DFT results

LaZnSi in P4/nmm / r²SCAN / DOS within ~0.2 eV of EF: 0.821 states/eV per atom / Drude ħω_p (rms average over x, y and z): 3.614 eV / in-plane Drude plasma frequency: 4.185 eV / intraband plasma energy for polarisation parallel to the c axis: 2.038 eV / mean ρ0 × λ over crystal directions: 16.12 10⁻¹⁶ Ω m² / ρλ figure of merit for basal-plane transport: 12.91 10⁻¹⁶ Ω m²
hexagonal PdCu6Ge in P-6m2 / r2SCAN+rVV10 / DOS within ~0.2 eV of EF: 0.275 states/eV per atom
VZr2TiN4 in Cmmm / LDA / DOS within ~0.2 eV of EF: 0.504 states/eV per atom / spin polarization near the Fermi level: -2.46 % / maximum spin magnetic moment on a single atom: 0.806 μB
orthorhombic Ge8SiC in Imm2 / WC / DOS within ~0.2 eV of EF: 0.089 states/eV per atom
tetragonal IrPdNi2Ge2 in P4mm / r²SCAN / DOS within ~0.2 eV of EF: 0.403 states/eV per atom / Drude ħω_p (rms average over x, y and z): 3.560 eV / in-plane Drude plasma frequency: 3.727 eV / intraband plasma energy for polarisation parallel to the c axis: 3.202 eV / mean ρ0 × λ over crystal directions: 17.08 10⁻¹⁶ Ω m² / ρλ figure of merit for basal-plane transport: 16.02 10⁻¹⁶ Ω m²
tetragonal TaNi2Si2 in I4/mmm, P = 10 GPa / PBEsol+SOC / DOS within ~0.2 eV of EF: 0.491 states/eV per atom
rhombohedral ZrV2C2 in R-3m, constrained to the TaV2C2 lattice / vdW-DF3-opt1 / DOS within ~0.2 eV of EF: 0.462 states/eV per atom
tetragonal Mo2TiC3 in I4/mmm / r²SCAN / DOS within ~0.2 eV of EF: 0.447 states/eV per atom
hexagonal SrPdSb in P-6m2, under uniaxial strain of +3% in the [1-100] direction, other dimensions fixed / r²SCAN / DOS within ~0.2 eV of EF: 0.517 states/eV per atom / average electron speed at the Fermi level: 5.959 10⁵ m/s / uniaxial stress σ (positive in tension): 3.555 GPa
trigonal CrGa2S4 in P-3m1, +1.5% equibiaxial strain in (0001) / r2SCAN+rVV10 / DOS within ~0.2 eV of EF: 0.530 states/eV per atom / spin polarization near the Fermi level: 75.69 % / maximum spin magnetic moment on a single atom: 3.519 μB / strain-induced change in total energy: 3.529 meV per atom / average of the two in-plane principal stresses (tension taken as positive): 1.802 GPa
Cd2SnSiAs4 in I-42m, +2.4% uniaxial strain along [100] / LDA / DOS within ~0.2 eV of EF: 0.098 states/eV per atom / strain-induced change in total energy: 2.228 meV per atom / uniaxial stress σ (positive in tension): 1.187 GPa
hexagonal MgLu2N in P63/mmc, constrained to the MgSc2N lattice / HSE06 (remark: doubtful: the k-mesh, or the interpolation on it, may be too coarse) / DOS within ~0.2 eV of EF: 0.721 states/eV per atom
WPt3 in P63/mmc / PBEsol / DOS within ~0.2 eV of EF: 0.586 states/eV per atom
monoclinic Pb5C2Ge3 in Cm / SOGGA / DOS within ~0.2 eV of EF: 0.154 states/eV per atom
orthorhombic Ta3In in Cmmm / r2SCAN+SOC / DOS within ~0.2 eV of EF: 0.854 states/eV per atom / average electron speed at the Fermi level: 3.991 10⁵ m/s / energy relative to the P4/mmm phase: 49.58 meV per atom
cubic Pd7Hg in Fm-3m / HSE06 / DOS within ~0.2 eV of EF: 1.160 states/eV per atom